{"compound": "CuInNiTi", "space_group": "#216", "method": "LAK", "calculated E_gap [eV]": 0.00}
{"compound": "NbRu5", "space_group": "#189", "method": "DFT (r2SCAN)", "intrinsic resistivity at 300 K [μΩ·cm]": 28.9}
{"compound": "AgAu5Cd2", "space_group": "#139", "method": "DFT (r2SCAN)", "heat of formation [eV/atom]": -0.15}
{"compound": "Ta2Rh", "space_group": "I4/mcm", "method": "PET-OMat-S (machine-learned potential)", "remark": "without LO-TO splitting", "maximum zone-center phonon frequency (no LO-TO splitting) [cm^-1]": 306}
{"compound": "Al2Ba2O5", "space_group": "#12", "method": "PET-OMAD-S (machine-learned potential)", "volume [A^3/atom]": 14.0}
{"compound": "CrMo3V6", "space_group": "#38", "method": "PET-OMat-S (machine-learned potential)", "isotropic aggregate VS [km s⁻¹]": 2.128, "Debye temperature from elastic constants [K]": 299.2}
{"compound": "KVOBr3Cl", "space_group": "P1", "system": "+1.5% biaxial strain in the (001) plane", "method": "DFT (r2SCAN)", "out-of-plane strain normal to (001) [%]": -0.734}
{"compound": "calcium zirconate", "space_group": "#167", "method": "MACE-MPA-0+D3(BJ) (machine-learned potential)", "remark": "without LO-TO splitting", "maximum zone-center phonon frequency (no LO-TO splitting) [cm^-1]": 762}
{"compound": "Ca2HgP2", "space_group": "#139", "method": "PBEsol+D3", "wavenumber of the lowest-lying optical phonon at the Brillouin zone centre (negative if imaginary) [cm^-1]": 50.10}
{"compound": "ordered Al0.75In0.25P0.5As0.25Sb0.25", "space_group": "#1", "method": "hybrid DFT (HSE06)", "mass per unit volume [g/cm^3]": 3.888, "mean nearest-neighbour distance [Å]": 2.444, "unit-cell parameter a [Å]": 5.799, "b-axis length [Å]": 5.803, "unit-cell parameter c [Å]": 7.047, "average distance d_avg from In to the 4 nearest atoms [Å]": 2.630}
{"compound": "CaCuC2", "space_group": "Amm2", "method": "hybrid DFT (HSE06)", "remark": "without LO-TO splitting", "maximum zone-center phonon frequency (no LO-TO splitting) [cm^-1]": 1610}
{"compound": "ordered Sc0.25In0.25Al0.5N", "space_group": "#12", "system": "(001) plane strained biaxially by +1%", "method": "DFT (r2SCAN)", "volume [A^3/atom]": 10.3}
{"compound": "Si2Sn", "space_group": "#119", "method": "hybrid DFT (HSE06)", "calculated lowest direct band-gap energy E_dir [eV]": 0.868}
{"compound": "aluminum nitride", "space_group": "#225", "system": "(001) plane strained biaxially by -1.2%", "method": "MEAM (force field)", "strain energy [meV per atom]": 4.302, "mean biaxial stress (tension positive) [GPa]": -6.914}
{"compound": "cadmium metastannate", "space_group": "#63", "method": "DFT (r2SCAN)", "remark": "without LO-TO splitting", "maximum zone-center phonon frequency (no LO-TO splitting) [cm^-1]": 673}
{"compound": "Mg2CdO3", "space_group": "P-6m2", "system": "on the lattice of Mg2ZnO3", "method": "hybrid DFT (HSE06)", "calculated lowest direct band-gap energy E_dir [eV]": 2.762}